DFT results

clean Ge(001)-(2×1), reaction GeH4(g) → GeH3* + H* (dissociative adsorption; GeH3 goes to the Ge atom and H to the Ga atom) at the two atoms of one dimer (bare Ge and bare Ga), cell cross-section 2.56 nm² parallel to the surface by r2SCAN+rVV10 → d_Ge-Ge (new bond, final state) 2.42 Å, H-Ga internuclear distance across the new bond in the optimized product structure 1.55 Å
Si(110) surface with its remaining dangling bonds terminated by H, reaction GeH2(g) → GeH2* (addition to dangling bonds; the Ge atom bridges the two sites) at two bonded surface atoms (bare Ge and bare Ge), cell cross-section 1.25 nm² parallel to the surface by r2SCAN+rVV10 → d(Ge–Ge) in the product, shorter of two new bonds 2.43 Å, d_Ge–Ge in the final state (FS), longer of two bonds formed 2.43 Å